DFT results

Within WC, the (100) surface of Ta2NbGe2 (P4/mbm) (3.4 Å film) is found to have a work function of 4.6 eV.

A (110) slab of tetragonal molybdenum phosphide (MoP) (I41md) (6.8 Å film) was studied in DFT-HSE06, where its work function equals 4.3 eV.

Within DFT-PBEsol, the (100) surface of Pd4Ag3Ga (I4/mmm) (10.4 Å film) is found to have a work function of 4.8 eV.

Within PBEsol+D3(BJ), tetragonal Mg-In-Sn compound Mg4In4Sn (001) (I4/mmm) (4.4 Å film) is found to have a work function of 3.8 eV.

rhombohedral Mg-Sc-Pd-Sn compound MgScPd4Sn2 (11-20) (R-3m) (6.8 Å film) was studied in DFT-r2SCAN, where its work function equals 4.3 eV.

Within DFT (LDA), a sheet of 1T-TiSSe (P3m1) (2 layers) (remark: doubtful) is found to have a work function of 5.7 eV.

The (110) surface of Pt7Sn3 (C2/m) (7.6 Å film) was studied in DFT-r2SCAN, where its work function equals 5.0 eV.

hexagonal Ca-Sn compound Ca3Sn (0001) (P63/m) (11.0 Å film) was studied in DFT-HSE06, where its work function equals 3.1 eV.

orthorhombic Ti-Nb-Ru-Al compound TiNbRu3Al (010) (Amm2) (6.4 Å film) was studied in DFT-PBEsol, where its work function equals 4.6 eV.

Within DFT-r2SCAN, tetragonal Hf-Zr-Ag compound HfZr2Ag (110) (P4/mmm) (11.1 Å film) is found to have a work function of 3.8 eV.

Within DFT-PBEsol, monoclinic Sc-Ir-Ga compound Sc3Ir2Ga4 (100) (C2/m) (8.5 Å film) is found to have a work function of 4.1 eV.

A (100) film of CoSn2 (about 13 Å thick, with Zr for the outermost Sn) was studied in mBEEF, where its work function equals 2.9 eV.

Within DFT-PBEsol, the (0001) surface of Fe3As (P63/mmc) (4.2 Å film) is found to have a work function of 4.6 eV.

Within MGGAC, hexagonal Eu-Hg compound EuHg3 (0001) (P63/mmc) (5.0 Å film) (remark: not the ground state) is found to have a work function of 3.7 eV.

The (11-20) surface of InSnSb (P63mc) (8.5 Å film) was studied in DFT (LDA), where its work function equals 4.3 eV.

Within DFT (LDA), trigonal KGeVCl6 (11-20) (P312) (9.8 Å film) is found to have a work function of 5.4 eV.

The (110) surface of MgTiZn2 (Fm-3m) (6.7 Å film) was studied in DFT (LDA), where its work function equals 4.6 eV.

Within DFT-HSE06, the (110) surface of Zr5RuFe4 (P4/mmm) (4.5 Å film) is found to have a work function of 3.8 eV.

Within DFT-r2SCAN, orthorhombic Hf-Ti-Ga compound HfTi5Ga6 (001) (Immm) (6.0 Å film) is found to have a work function of 4.1 eV.

The (100) surface of ScPt2Si2 (P4/nmm) (11.6 Å film) was studied in DFT-HSE06, where its work function equals 4.4 eV.

A (10-10) film of Ag5Al (about 9 Å thick ({11-20} on the underlying hexagonal axes), with Cu for the outermost Ag) was studied in vdW-DF-C09, where its work function equals 4.5 eV.

Within DFT (LDA), trigonal Nb-W-Mo compound Nb2W4Mo3 (0001) (P-3m1) (8.2 Å film) is found to have a work function of 4.5 eV.

Within DFT (LDA), an atomically thin sheet of monoclinic molybdenum vanadium sulfide MoVS4 (Cm) (1 layer) is found to have a work function of 6.2 eV.

Within DFT-HSE06, orthorhombic Ca-In-Sn-Bi compound CaIn2SnBi2 (010) (Pmc21) (10.7 Å film) is found to have a work function of 2.6 eV.